First-principles data

| Formula | Symmetry | System | Method | Remark | Local moment on the Co atom (charge 0, in its PAW sphere) [μB] |
|---|---|---|---|---|---|
| zinc-blende ZnS | F4̄3m | interstitial cobalt atom | r2SCAN | a lower state may be missing | 1.09 |